r²SCAN+rVV10 predicts that Y2CuSb4 (space group P-4m2) has a volume per atom of 25.0 Å³ per atom.
DFT (r2SCAN) gives the (1 0 0) surface plane of spinel zinc aluminum sulfide a specific surface energy of 0.65 J/m^2.